Simulation summary

Crystal; Symmetry; System; Theory; Remark; Result
GaAlSb2; P-4m2; magnesium at the aluminum position (Mg_{Al}), atomically ordered alloy; r2SCAN+rVV10; -; QTAIM charge of the Mg atom with the defect in the -1 charge state 1.54 e
cristobalite-like GeSe2; I-42d; interstitial Mg; r2SCAN+rVV10; this charge state isn't settled; QTAIM charge of the Mg atom with the defect in the -2 charge state 1.66 e
InAlP2; P-4m2; magnesium interstitial defect (Mg_{i}); r2SCAN; -; QTAIM charge of the Mg atom with the defect in the +2 charge state 1.64 e